DFT results

## anapaite (Ca2Fe(PO4)2·4H2O), (1 0 0) surface, O termination above H
r2SCAN+U results
moment within spheres of topmost atoms (Fe): 3.42 μB

## monoclinic CrRh2Se4 [C2/m, no. 12], (1 0 0) surface, a half layer of Cr termination above 2 Se
r2SCAN results
moment within spheres of topmost atoms (Cr): 3.63 μB

## tetragonal Sr2CuMnO3S [P4/nmm, no. 129], (1 0 2) surface, O termination above Mn (out of SrMnO), SrO (out of SrMnO) and Cu
r2SCAN results
moment within spheres of topmost atoms (Mn): 3.25 μB

## tetragonal ScMn2Ga5 [I4/mmm, no. 139], (1 0 1) surface, a half layer of Ga termination above Ga and Mn
r2SCAN results
moment within spheres of topmost atoms (Mn): 3.83 μB